Simulation summary

Ti2C in R-3m, P substituting for C, 1 in 12 by r²SCAN -> substitution energy 0.74 eV
WMoGe2Si2 in Amm2, no. 38, manganese atom occupying a tungsten lattice site (MnW), site fraction 1/6 by r²SCAN -> substitution energy 0.80 eV
beta-MoB2 in R-3m, Re substituting for Mo, 1 in 8 by mBEEF (remark: doubtful: it includes the strain energy of another functional's geometry) -> substitution energy 0.77 eV
Sb2Se2Te in R3m, Ir substituting for Sb (next to 6 Se), 1 in 14 by HSE (remark: doubtful: it includes the strain energy of another functional's geometry) -> substitution energy 0.07 eV
Pd, substitutional niobium (NbPd), site fraction 1/27 by PET-OMAD-S (machine-learned potential) -> substitution energy -2.87 eV
Lu2SiO5 in P2_1/c, no. 14, tungsten atom occupying a lutetium lattice site (WLu) (site 2 of 2), site fraction 1/8 by mBEEF (remark: doubtful: it includes the strain energy of another functional's geometry) -> substitution energy 8.60 eV
Fe6Co5Pd in P-3m1, Au substituting for Co (site 3 of 3), 1 in 15 by GGA-PBEsol -> substitution energy 1.17 eV
ZrTiTe4 in P2/m, no. 10, gallium atom occupying a titanium lattice site (GaTi), site fraction 1/4 by HSE (remark: doubtful: it includes the strain energy of another functional's geometry) -> substitution energy 2.55 eV